Relaxed structures from a DFT study of the etch step (*Si)2(*SiCl)SnCl + Cl2(g) → (*Si)2SnCl2 + *SiCl2 (Cl2 breaking the Sn-Si dimer bond; Sn in place of the reacting Si atom) on Si(100)-(2×1), with one Cl on each dimer atom

They can include metastable forms, forms that only their symmetry keeps from distorting, and reference structures, such as a clean host or a free molecule. Many lattices were held, and may come from another functional. Learned potentials proposed many of the starting structures, and made any amorphous part.

A slab (10 Cl, 16 H, 55 Si and 1 Sn atoms), relaxed in r2SCAN+rVV10 with the first 32 atoms held:
82
Lattice="10.8715 0 0 0 10.8715 0 0 0 27.5" pbc="T T F"
H 0.805 0.805 6.004
H 6.24 0.804 6
H 1.913 1.913 6.004
H 7.35 1.914 6
H 3.523 3.523 6.004
H 8.958 3.522 6
H 4.63 4.63 6.004
H 10.068 4.632 6
H 0.804 6.24 6
H 6.241 6.241 6.004
H 1.914 7.35 6
H 7.348 7.348 6.004
H 3.522 8.958 6
H 8.959 8.959 6.004
H 4.632 10.068 6
H 10.066 10.066 6.004
Si 0 0 6.927
Si 5.436 0 6.927
Si 2.718 2.718 6.927
Si 8.154 2.718 6.927
Si 0 5.436 6.927
Si 5.436 5.436 6.927
Si 2.718 8.154 6.927
Si 8.154 8.154 6.927
Si 4.077 1.359 8.286
Si 9.513 1.359 8.286
Si 1.359 4.077 8.286
Si 6.795 4.077 8.286
Si 4.077 6.795 8.286
Si 9.513 6.795 8.286
Si 1.359 9.513 8.286
Si 6.795 9.513 8.286
Si 8.129 0.024 9.64
Si 5.451 2.702 9.648
Si 10.858 2.736 9.641
Si 8.171 5.415 9.637
Si 2.697 5.455 9.642
Si 0.024 8.129 9.641
Si 5.418 8.169 9.64
Si 2.739 10.856 9.638
Si 1.369 1.364 10.931
Si 4.07 4.082 10.937
Si 6.791 6.785 10.927
Si 9.511 9.512 10.911
Si 6.791 1.362 11.074
Si 9.508 4.071 11.056
Si 1.362 6.789 11.075
Si 4.082 9.519 11.056
Si 10.865 0.002 12.233
Si 8.153 8.155 12.234
Si 2.718 2.727 12.272
Si 5.426 5.438 12.265
Si 2.722 8.173 12.447
Si 8.158 2.719 12.463
Si 10.85 5.43 12.452
Si 5.434 10.867 12.465
Si 9.556 1.272 13.719
Si 4.021 1.41 13.735
Si 1.327 3.964 13.715
Si 6.741 4.136 13.725
Si 4.19 6.828 13.708
Si 9.442 6.854 13.707
Si 6.882 9.467 13.716
Si 1.293 9.577 13.698
Si 2.204 0.491 14.925
Si 0.464 2.172 14.933
Si 7.652 5.944 14.934
Si 5.977 7.693 14.932
Si 10.385 8.637 14.911
Si 8.68 10.345 14.934
Si 5.077 3.081 15.008
Sn 3.218 4.941 15.156
Cl 5.753 2.434 16.832
Cl 0.023 8.121 16.832
Cl 0.003 2.691 16.868
Cl 8.138 5.451 16.869
Cl 5.448 8.174 16.858
Cl 2.676 10.831 16.858
Cl 8.254 10.771 16.898
Cl 2.655 5.556 17.34
Cl 2.971 2.355 19.138
Cl 4.057 3.609 20.236

A slab (10 Cl, 16 H, 55 Si and 1 Sn atoms), relaxed in r2SCAN+rVV10 with the first 32 atoms held:
82
Lattice="10.8715 0 0 0 10.8715 0 0 0 27.5" pbc="T T F"
H 0.805 0.805 6.004
H 6.24 0.804 6
H 1.913 1.913 6.004
H 7.35 1.914 6
H 3.523 3.523 6.004
H 8.958 3.522 6
H 4.63 4.63 6.004
H 10.068 4.632 6
H 0.804 6.24 6
H 6.241 6.241 6.004
H 1.914 7.35 6
H 7.348 7.348 6.004
H 3.522 8.958 6
H 8.959 8.959 6.004
H 4.632 10.068 6
H 10.066 10.066 6.004
Si 0 0 6.927
Si 5.436 0 6.927
Si 2.718 2.718 6.927
Si 8.154 2.718 6.927
Si 0 5.436 6.927
Si 5.436 5.436 6.927
Si 2.718 8.154 6.927
Si 8.154 8.154 6.927
Si 4.077 1.359 8.286
Si 9.513 1.359 8.286
Si 1.359 4.077 8.286
Si 6.795 4.077 8.286
Si 4.077 6.795 8.286
Si 9.513 6.795 8.286
Si 1.359 9.513 8.286
Si 6.795 9.513 8.286
Si 2.724 0.019 9.611
Si 8.125 0.026 9.637
Si 10.855 2.744 9.641
Si 0.037 8.109 9.632
Si 5.435 8.143 9.62
Si 5.445 2.711 9.654
Si 2.701 5.447 9.651
Si 8.162 5.415 9.681
Si 1.36 1.379 10.938
Si 9.505 9.48 10.871
Si 4.119 9.56 10.937
Si 4.046 4.062 10.971
Si 6.728 6.757 10.997
Si 6.799 1.385 11.071
Si 9.555 4.083 11.097
Si 1.381 6.785 11.088
Si 8.18 8.116 12.213
Si 10.835 10.86 12.177
Si 2.728 2.692 12.329
Si 2.75 8.289 12.309
Si 5.313 5.413 12.395
Si 5.465 10.816 12.401
Si 8.154 2.751 12.471
Si 0.069 5.405 12.544
Si 1.28 9.584 13.623
Si 9.543 1.246 13.658
Si 4.018 1.263 13.695
Si 9.438 6.809 13.707
Si 4.159 7.068 13.713
Si 6.94 9.459 13.665
Si 6.726 4.136 13.789
Si 1.439 3.927 13.874
Si 10.409 8.599 14.848
Si 2.169 0.431 14.948
Si 0.4 2.126 14.92
Si 8.734 10.313 14.915
Si 5.255 2.752 14.976
Si 7.639 5.966 15.002
Si 6.017 7.772 14.967
Cl 2.591 6.87 15.145
Sn 3.276 4.112 15.887
Cl 6.163 1.877 16.586
Cl 10.34 2.689 16.667
Cl 0.022 8.094 16.785
Cl 5.574 8.646 16.765
Cl 2.649 10.615 16.816
Cl 8.228 5.556 16.919
Cl 8.497 10.582 16.936
Cl 4.727 5.539 17.145
Cl 2.491 3.067 17.826

A slab (10 Cl, 16 H, 55 Si and 1 Sn atoms), relaxed in r2SCAN+rVV10 with the first 32 atoms held:
82
Lattice="10.8715 0 0 0 10.8715 0 0 0 27.5" pbc="T T F"
H 0.805 0.805 6.004
H 6.24 0.804 6
H 1.913 1.913 6.004
H 7.35 1.914 6
H 3.523 3.523 6.004
H 8.958 3.522 6
H 4.63 4.63 6.004
H 10.068 4.632 6
H 0.804 6.24 6
H 6.241 6.241 6.004
H 1.914 7.35 6
H 7.348 7.348 6.004
H 3.522 8.958 6
H 8.959 8.959 6.004
H 4.632 10.068 6
H 10.066 10.066 6.004
Si 0 0 6.927
Si 5.436 0 6.927
Si 2.718 2.718 6.927
Si 8.154 2.718 6.927
Si 0 5.436 6.927
Si 5.436 5.436 6.927
Si 2.718 8.154 6.927
Si 8.154 8.154 6.927
Si 4.077 1.359 8.286
Si 9.513 1.359 8.286
Si 1.359 4.077 8.286
Si 6.795 4.077 8.286
Si 4.077 6.795 8.286
Si 9.513 6.795 8.286
Si 1.359 9.513 8.286
Si 6.795 9.513 8.286
Si 2.724 0.019 9.612
Si 8.125 0.027 9.637
Si 10.855 2.744 9.643
Si 0.037 8.11 9.631
Si 5.434 8.143 9.621
Si 5.444 2.712 9.654
Si 2.701 5.448 9.652
Si 8.161 5.416 9.681
Si 1.361 1.38 10.94
Si 9.506 9.481 10.87
Si 4.117 9.559 10.938
Si 4.046 4.062 10.972
Si 6.727 6.756 10.999
Si 6.797 1.386 11.071
Si 9.553 4.085 11.097
Si 1.38 6.787 11.087
Si 8.179 8.117 12.209
Si 10.837 10.859 12.178
Si 2.728 2.692 12.332
Si 2.748 8.29 12.313
Si 5.311 5.411 12.399
Si 5.463 10.818 12.4
Si 8.149 2.755 12.471
Si 0.066 5.408 12.54
Si 1.28 9.586 13.63
Si 9.542 1.249 13.652
Si 4.018 1.261 13.7
Si 9.437 6.812 13.704
Si 4.159 7.069 13.716
Si 6.939 9.46 13.66
Si 6.722 4.135 13.799
Si 1.439 3.936 13.871
Si 10.405 8.602 14.848
Si 0.397 2.134 14.912
Si 8.732 10.317 14.91
Si 2.165 0.441 14.951
Si 5.25 2.749 14.989
Si 7.641 5.971 15.002
Si 6.017 7.778 14.967
Cl 2.594 6.88 15.158
Sn 3.275 4.129 15.881
Cl 6.146 1.893 16.617
Cl 10.34 2.676 16.667
Cl 0.02 8.104 16.786
Cl 5.556 8.67 16.752
Cl 2.633 10.673 16.84
Cl 8.261 5.561 16.91
Cl 8.484 10.586 16.929
Cl 4.794 5.54 17.091
Cl 2.456 3.193 17.858

A slab (10 Cl, 16 H, 55 Si and 1 Sn atoms), relaxed in r2SCAN+rVV10 with the first 32 atoms held:
82
Lattice="10.8715 0 0 0 10.8715 0 0 0 27.5" pbc="T T F"
H 0.805 0.805 6.004
H 6.24 0.804 6
H 1.913 1.913 6.004
H 7.35 1.914 6
H 3.523 3.523 6.004
H 8.958 3.522 6
H 4.63 4.63 6.004
H 10.068 4.632 6
H 0.804 6.24 6
H 6.241 6.241 6.004
H 1.914 7.35 6
H 7.348 7.348 6.004
H 3.522 8.958 6
H 8.959 8.959 6.004
H 4.632 10.068 6
H 10.066 10.066 6.004
Si 0 0 6.927
Si 5.436 0 6.927
Si 2.718 2.718 6.927
Si 8.154 2.718 6.927
Si 0 5.436 6.927
Si 5.436 5.436 6.927
Si 2.718 8.154 6.927
Si 8.154 8.154 6.927
Si 4.077 1.359 8.286
Si 9.513 1.359 8.286
Si 1.359 4.077 8.286
Si 6.795 4.077 8.286
Si 4.077 6.795 8.286
Si 9.513 6.795 8.286
Si 1.359 9.513 8.286
Si 6.795 9.513 8.286
Si 2.728 0.019 9.632
Si 8.127 0.019 9.631
Si -0.001 2.732 9.63
Si 5.436 2.706 9.649
Si 2.705 5.447 9.643
Si 0.037 8.104 9.635
Si 5.425 8.171 9.639
Si 8.155 5.42 9.669
Si 9.502 9.478 10.873
Si 1.372 1.39 10.96
Si 4.035 4.051 10.962
Si 9.57 4.087 11.043
Si 6.727 6.768 10.987
Si 4.123 9.59 11.006
Si 6.785 1.365 11.054
Si 1.383 6.773 11.082
Si 8.149 8.143 12.224
Si 10.86 10.831 12.181
Si 2.779 8.235 12.332
Si 8.201 2.706 12.375
Si 2.668 2.773 12.365
Si 5.33 5.39 12.352
Si 5.45 0.031 12.501
Si 0.068 5.365 12.503
Si 9.485 1.171 13.635
Si 6.857 4.147 13.645
Si 9.498 6.836 13.634
Si 1.339 9.57 13.624
Si 4.174 6.97 13.722
Si 6.912 9.467 13.73
Si 3.993 1.456 13.776
Si 1.419 4.009 13.942
Si 0.372 2.102 14.743
Si 10.468 8.582 14.831
Si 2.169 0.471 14.916
Si 7.739 5.95 14.896
Si 6.053 7.68 14.93
Si 8.755 10.243 14.936
Si 5.476 2.862 14.987
Cl 2.766 6.705 15.238
Cl 6.418 1.602 16.288
Cl 4.875 4.445 16.265
Cl 10.474 2.555 16.689
Cl 0.076 8.035 16.747
Sn 2.244 3.559 16.765
Cl 8.262 5.435 16.818
Cl 2.581 10.741 16.847
Cl 5.56 8.128 16.875
Cl 8.571 10.434 16.983
Cl 1.607 5.373 18.159

A slab (10 Cl, 16 H, 55 Si and 1 Sn atoms), relaxed in r2SCAN+rVV10 with the first 32 atoms held:
82
Lattice="10.8715 0 0 0 10.8715 0 0 0 27.5" pbc="T T F"
H 0.805 0.805 6.004
H 6.24 0.804 6
H 1.913 1.913 6.004
H 7.35 1.914 6
H 3.523 3.523 6.004
H 8.958 3.522 6
H 4.63 4.63 6.004
H 10.068 4.632 6
H 0.804 6.24 6
H 6.241 6.241 6.004
H 1.914 7.35 6
H 7.348 7.348 6.004
H 3.522 8.958 6
H 8.959 8.959 6.004
H 4.632 10.068 6
H 10.066 10.066 6.004
Si 0 0 6.927
Si 5.436 0 6.927
Si 2.718 2.718 6.927
Si 8.154 2.718 6.927
Si 0 5.436 6.927
Si 5.436 5.436 6.927
Si 2.718 8.154 6.927
Si 8.154 8.154 6.927
Si 4.077 1.359 8.286
Si 9.513 1.359 8.286
Si 1.359 4.077 8.286
Si 6.795 4.077 8.286
Si 4.077 6.795 8.286
Si 9.513 6.795 8.286
Si 1.359 9.513 8.286
Si 6.795 9.513 8.286
Si 8.129 0.024 9.64
Si 5.451 2.702 9.647
Si 10.858 2.736 9.64
Si 8.171 5.415 9.638
Si 2.698 5.455 9.643
Si 0.024 8.129 9.641
Si 5.418 8.169 9.639
Si 2.739 10.855 9.638
Si 1.369 1.364 10.931
Si 4.07 4.082 10.937
Si 6.791 6.787 10.927
Si 9.512 9.512 10.912
Si 6.791 1.362 11.074
Si 9.508 4.071 11.055
Si 1.362 6.79 11.076
Si 4.083 9.518 11.055
Si 10.866 0.001 12.233
Si 8.152 8.157 12.235
Si 2.717 2.727 12.271
Si 5.427 5.439 12.265
Si 2.722 8.173 12.449
Si 8.158 2.719 12.462
Si 10.851 5.43 12.452
Si 5.435 10.866 12.464
Si 9.556 1.271 13.718
Si 4.021 1.41 13.73
Si 1.327 3.965 13.715
Si 6.744 4.138 13.724
Si 4.189 6.827 13.71
Si 9.442 6.855 13.705
Si 6.882 9.467 13.718
Si 1.295 9.579 13.701
Si 2.204 0.497 14.926
Si 0.46 2.175 14.933
Si 7.654 5.946 14.935
Si 5.977 7.692 14.933
Si 10.386 8.637 14.912
Si 8.68 10.344 14.936
Si 5.081 3.079 15.001
Sn 3.219 4.937 15.158
Cl 5.765 2.421 16.818
Cl 0.028 8.121 16.831
Cl 10.857 2.693 16.862
Cl 8.144 5.455 16.869
Cl 5.445 8.17 16.859
Cl 2.685 10.839 16.862
Cl 8.255 10.765 16.901
Cl 2.656 5.517 17.35
Cl 2.905 2.19 19.109
Cl 3.253 3.564 20.51

A slab (10 Cl, 16 H, 55 Si and 1 Sn atoms), relaxed in r2SCAN+rVV10 with the first 32 atoms held:
82
Lattice="10.8715 0 0 0 10.8715 0 0 0 27.5" pbc="T T F"
H 0.805 0.805 6.004
H 6.24 0.804 6
H 1.913 1.913 6.004
H 7.35 1.914 6
H 3.523 3.523 6.004
H 8.958 3.522 6
H 4.63 4.63 6.004
H 10.068 4.632 6
H 0.804 6.24 6
H 6.241 6.241 6.004
H 1.914 7.35 6
H 7.348 7.348 6.004
H 3.522 8.958 6
H 8.959 8.959 6.004
H 4.632 10.068 6
H 10.066 10.066 6.004
Si 0 0 6.927
Si 5.436 0 6.927
Si 2.718 2.718 6.927
Si 8.154 2.718 6.927
Si 0 5.436 6.927
Si 5.436 5.436 6.927
Si 2.718 8.154 6.927
Si 8.154 8.154 6.927
Si 4.077 1.359 8.286
Si 9.513 1.359 8.286
Si 1.359 4.077 8.286
Si 6.795 4.077 8.286
Si 4.077 6.795 8.286
Si 9.513 6.795 8.286
Si 1.359 9.513 8.286
Si 6.795 9.513 8.286
Si 8.129 0.024 9.64
Si 5.451 2.702 9.648
Si 10.858 2.735 9.64
Si 8.171 5.414 9.637
Si 2.697 5.455 9.642
Si 0.024 8.129 9.641
Si 5.418 8.169 9.64
Si 2.739 10.855 9.638
Si 1.37 1.363 10.931
Si 4.07 4.082 10.938
Si 6.791 6.785 10.927
Si 9.512 9.511 10.912
Si 6.79 1.362 11.074
Si 9.508 4.071 11.055
Si 1.363 6.79 11.076
Si 4.083 9.518 11.056
Si 10.866 0.001 12.233
Si 8.153 8.155 12.234
Si 2.718 2.725 12.273
Si 5.426 5.438 12.265
Si 2.723 8.173 12.448
Si 8.158 2.719 12.462
Si 10.851 5.43 12.451
Si 5.435 10.866 12.465
Si 9.556 1.271 13.717
Si 4.023 1.41 13.736
Si 1.327 3.964 13.715
Si 6.743 4.138 13.723
Si 4.19 6.827 13.71
Si 9.444 6.855 13.706
Si 6.883 9.466 13.716
Si 1.296 9.578 13.701
Si 2.204 0.497 14.927
Si 0.46 2.174 14.934
Si 7.655 5.944 14.934
Si 5.979 7.691 14.932
Si 10.387 8.637 14.911
Si 8.68 10.344 14.934
Si 5.082 3.082 15.005
Sn 3.218 4.938 15.157
Cl 5.767 2.433 16.826
Cl 0.024 8.121 16.832
Cl 10.862 2.685 16.867
Cl 8.144 5.448 16.868
Cl 5.451 8.17 16.859
Cl 2.668 10.839 16.866
Cl 8.251 10.763 16.898
Cl 2.656 5.515 17.35
Cl 2.959 2.201 19.102
Cl 3.456 3.567 20.465

A slab (10 Cl, 16 H, 55 Si and 1 Sn atoms), relaxed in r2SCAN+rVV10 with the first 32 atoms held:
82
Lattice="10.8715 0 0 0 10.8715 0 0 0 27.5" pbc="T T F"
H 0.805 0.805 6.004
H 6.24 0.804 6
H 1.913 1.913 6.004
H 7.35 1.914 6
H 3.523 3.523 6.004
H 8.958 3.522 6
H 4.63 4.63 6.004
H 10.068 4.632 6
H 0.804 6.24 6
H 6.241 6.241 6.004
H 1.914 7.35 6
H 7.348 7.348 6.004
H 3.522 8.958 6
H 8.959 8.959 6.004
H 4.632 10.068 6
H 10.066 10.066 6.004
Si 0 0 6.927
Si 5.436 0 6.927
Si 2.718 2.718 6.927
Si 8.154 2.718 6.927
Si 0 5.436 6.927
Si 5.436 5.436 6.927
Si 2.718 8.154 6.927
Si 8.154 8.154 6.927
Si 4.077 1.359 8.286
Si 9.513 1.359 8.286
Si 1.359 4.077 8.286
Si 6.795 4.077 8.286
Si 4.077 6.795 8.286
Si 9.513 6.795 8.286
Si 1.359 9.513 8.286
Si 6.795 9.513 8.286
Si 2.73 0.005 9.632
Si 8.129 0.03 9.631
Si 10.847 2.742 9.649
Si 2.703 5.444 9.641
Si 0.033 8.121 9.636
Si 5.433 8.141 9.62
Si 5.451 2.713 9.654
Si 8.163 5.413 9.663
Si 1.373 1.395 10.948
Si 9.515 9.512 10.882
Si 4.075 4.092 10.963
Si 6.765 6.772 10.972
Si 4.099 9.507 10.975
Si 6.806 1.381 11.067
Si 9.496 4.059 11.094
Si 1.364 6.762 11.068
Si 10.834 0.033 12.199
Si 8.188 8.14 12.209
Si 2.76 2.726 12.317
Si 5.355 5.464 12.359
Si 2.728 8.203 12.362
Si 5.485 10.798 12.368
Si 8.104 2.746 12.531
Si 0.026 5.378 12.479
Si 4.03 1.234 13.633
Si 1.267 9.555 13.584
Si 9.572 1.299 13.738
Si 9.435 6.793 13.672
Si 6.954 9.482 13.675
Si 1.428 3.97 13.816
Si 6.634 4.165 13.84
Si 4.177 6.997 13.751
Si 10.407 8.589 14.801
Si 2.204 0.377 14.871
Si 0.526 2.124 14.949
Si 8.766 10.313 14.918
Si 5.267 2.605 15.04
Si 7.65 5.979 14.986
Si 6.032 7.793 14.966
Sn 2.929 5.464 15.435
Cl 6.646 1.729 16.254
Cl 3.65 2.834 16.405
Cl 5.067 5.465 16.698
Cl 0.102 8.193 16.723
Cl 8.398 5.526 16.845
Cl 5.589 8.676 16.768
Cl 2.66 10.567 16.755
Cl 0.031 2.501 16.906
Cl 8.622 10.458 16.97
Cl 1.731 5.599 17.426

A slab (10 Cl, 16 H, 55 Si and 1 Sn atoms), relaxed in r2SCAN+rVV10 with the first 32 atoms held:
82
Lattice="10.8715 0 0 0 10.8715 0 0 0 27.5" pbc="T T F"
H 0.805 0.805 6.004
H 6.24 0.804 6
H 1.913 1.913 6.004
H 7.35 1.914 6
H 3.523 3.523 6.004
H 8.958 3.522 6
H 4.63 4.63 6.004
H 10.068 4.632 6
H 0.804 6.24 6
H 6.241 6.241 6.004
H 7.348 7.348 6.004
H 1.914 7.35 6
H 3.522 8.958 6
H 8.959 8.959 6.004
H 4.632 10.068 6
H 10.066 10.066 6.004
Si 0 0 6.927
Si 5.436 0 6.927
Si 2.718 2.718 6.927
Si 8.154 2.718 6.927
Si 0 5.436 6.927
Si 5.436 5.436 6.927
Si 2.718 8.154 6.927
Si 8.154 8.154 6.927
Si 4.077 1.359 8.286
Si 9.513 1.359 8.286
Si 1.359 4.077 8.286
Si 6.795 4.077 8.286
Si 4.077 6.795 8.286
Si 9.513 6.795 8.286
Si 1.359 9.513 8.286
Si 6.795 9.513 8.286
Si 8.143 0.011 9.642
Si -0.001 2.719 9.634
Si 5.45 2.695 9.647
Si 8.163 5.42 9.631
Si 2.693 5.466 9.634
Si 0.028 8.129 9.647
Si 5.409 8.173 9.631
Si 2.733 0.004 9.662
Si 4.059 4.087 10.917
Si 6.78 6.797 10.917
Si 9.533 9.516 10.932
Si 1.367 1.386 10.99
Si 9.507 4.05 11.01
Si 6.787 1.337 11.064
Si 1.385 6.805 11.083
Si 4.075 9.507 11.059
Si 5.426 5.417 12.238
Si 8.128 8.173 12.226
Si 2.702 2.823 12.323
Si 0.046 10.828 12.29
Si 8.194 2.673 12.417
Si 10.837 5.418 12.386
Si 2.757 8.163 12.498
Si 5.431 10.846 12.467
Si 6.8 4.132 13.62
Si 9.437 6.828 13.619
Si 9.575 1.246 13.717
Si 3.972 1.404 13.682
Si 4.275 6.794 13.737
Si 1.27 4.056 13.787
Si 1.339 9.537 13.832
Si 6.893 9.469 13.767
Si 5.424 2.759 14.899
Si 7.711 5.878 14.888
Si 10.347 8.555 14.889
Si 2.197 0.555 14.982
Si 0.429 2.2 14.956
Si 6.077 7.64 14.972
Si 8.739 10.304 14.96
Sn 2.596 5.71 15.389
Cl 2.591 8.1 16.04
Cl 6.564 1.559 16.088
Cl 4.448 3.865 16.382
Cl 8.145 5.191 16.775
Cl 10.427 7.814 16.807
Cl 2.781 0.358 16.944
Cl 10.72 2.6 16.879
Cl 5.785 8.033 16.966
Cl 8.637 10.529 17.011
Cl 1.959 5.263 17.616

A slab (10 Cl, 16 H, 55 Si and 1 Sn atoms), relaxed in r2SCAN+rVV10 with the first 32 atoms held:
82
Lattice="10.8715 0 0 0 10.8715 0 0 0 27.5" pbc="T T F"
H 0.805 0.805 6.004
H 6.24 0.804 6
H 1.913 1.913 6.004
H 7.35 1.914 6
H 3.523 3.523 6.004
H 8.958 3.522 6
H 4.63 4.63 6.004
H 10.068 4.632 6
H 0.804 6.24 6
H 6.241 6.241 6.004
H 1.914 7.35 6
H 7.348 7.348 6.004
H 3.522 8.958 6
H 8.959 8.959 6.004
H 4.632 10.068 6
H 10.066 10.066 6.004
Si 0 0 6.927
Si 5.436 0 6.927
Si 2.718 2.718 6.927
Si 8.154 2.718 6.927
Si 0 5.436 6.927
Si 5.436 5.436 6.927
Si 2.718 8.154 6.927
Si 8.154 8.154 6.927
Si 4.077 1.359 8.286
Si 9.513 1.359 8.286
Si 1.359 4.077 8.286
Si 6.795 4.077 8.286
Si 4.077 6.795 8.286
Si 9.513 6.795 8.286
Si 1.359 9.513 8.286
Si 6.795 9.513 8.286
Si 8.143 0.01 9.641
Si 5.451 2.694 9.646
Si 10.87 2.72 9.635
Si 8.163 5.419 9.631
Si 2.694 5.464 9.634
Si 0.028 8.127 9.646
Si 5.409 8.173 9.63
Si 2.732 0.004 9.662
Si 4.061 4.086 10.917
Si 6.78 6.797 10.915
Si 9.532 9.514 10.931
Si 1.366 1.387 10.989
Si 9.506 4.049 11.013
Si 6.787 1.336 11.063
Si 1.383 6.802 11.082
Si 4.075 9.504 11.057
Si 5.426 5.418 12.235
Si 8.126 8.172 12.225
Si 2.703 2.823 12.322
Si 0.043 10.831 12.286
Si 8.189 2.673 12.42
Si 10.836 5.417 12.389
Si 2.755 8.16 12.495
Si 5.432 10.841 12.462
Si 6.792 4.133 13.621
Si 9.433 6.826 13.621
Si 9.573 1.245 13.719
Si 3.971 1.396 13.674
Si 4.272 6.792 13.736
Si 1.271 4.054 13.788
Si 1.334 9.536 13.824
Si 6.893 9.468 13.765
Si 5.415 2.753 14.894
Si 7.705 5.878 14.89
Si 10.342 8.556 14.887
Si 2.196 0.549 14.976
Si 0.43 2.198 14.954
Si 6.072 7.641 14.969
Si 8.734 10.305 14.961
Sn 2.597 5.706 15.39
Cl 2.587 8.099 16.028
Cl 6.568 1.569 16.087
Cl 4.406 3.832 16.378
Cl 8.13 5.191 16.779
Cl 10.424 7.823 16.809
Cl 2.783 0.349 16.936
Cl 10.727 2.596 16.879
Cl 5.782 8.04 16.962
Cl 8.626 10.525 17.013
Cl 1.961 5.279 17.623

A slab (10 Cl, 16 H, 55 Si and 1 Sn atoms), relaxed in r2SCAN+rVV10 with the first 32 atoms held:
82
Lattice="10.8715 0 0 0 10.8715 0 0 0 27.5" pbc="T T F"
H 0.805 0.805 6.004
H 6.24 0.804 6
H 1.913 1.913 6.004
H 7.35 1.914 6
H 3.523 3.523 6.004
H 8.958 3.522 6
H 4.63 4.63 6.004
H 10.068 4.632 6
H 0.804 6.24 6
H 6.241 6.241 6.004
H 1.914 7.35 6
H 7.348 7.348 6.004
H 3.522 8.958 6
H 8.959 8.959 6.004
H 4.632 10.068 6
H 10.066 10.066 6.004
Si 0 0 6.927
Si 5.436 0 6.927
Si 2.718 2.718 6.927
Si 8.154 2.718 6.927
Si 0 5.436 6.927
Si 5.436 5.436 6.927
Si 2.718 8.154 6.927
Si 8.154 8.154 6.927
Si 4.077 1.359 8.286
Si 9.513 1.359 8.286
Si 1.359 4.077 8.286
Si 6.795 4.077 8.286
Si 4.077 6.795 8.286
Si 9.513 6.795 8.286
Si 1.359 9.513 8.286
Si 6.795 9.513 8.286
Si 8.131 0.023 9.64
Si 5.453 2.701 9.646
Si 10.857 2.736 9.64
Si 8.171 5.414 9.637
Si 2.698 5.455 9.641
Si 0.024 8.128 9.641
Si 5.419 8.168 9.64
Si 2.739 10.854 9.637
Si 1.366 1.359 10.928
Si 4.071 4.081 10.935
Si 6.792 6.784 10.927
Si 9.512 9.511 10.912
Si 6.792 1.361 11.073
Si 9.509 4.07 11.056
Si 1.363 6.79 11.075
Si 4.084 9.517 11.056
Si 10.867 -0.001 12.235
Si 8.152 8.155 12.235
Si 2.715 2.725 12.263
Si 5.429 5.434 12.266
Si 2.723 8.171 12.45
Si 8.158 2.718 12.464
Si 10.852 5.43 12.452
Si 5.435 10.866 12.463
Si 9.558 1.272 13.72
Si 4.016 1.41 13.723
Si 1.33 3.962 13.711
Si 6.744 4.135 13.729
Si 4.194 6.828 13.71
Si 9.443 6.853 13.707
Si 6.883 9.468 13.718
Si 1.298 9.579 13.704
Si 2.209 0.494 14.933
Si 0.466 2.172 14.934
Si 7.655 5.944 14.938
Si 5.98 7.693 14.935
Si 10.385 8.639 14.909
Si 8.679 10.345 14.935
Si 5.086 3.064 15.007
Sn 3.227 4.932 15.149
Cl 5.77 2.35 16.8
Cl 0.027 8.14 16.833
Cl 10.863 2.694 16.864
Cl 8.147 5.451 16.869
Cl 5.441 8.177 16.857
Cl 8.259 10.751 16.904
Cl 2.699 10.867 16.866
Cl 2.541 5.55 17.315
Cl 4.985 5.092 18.973
Cl 6.624 4.662 20.046
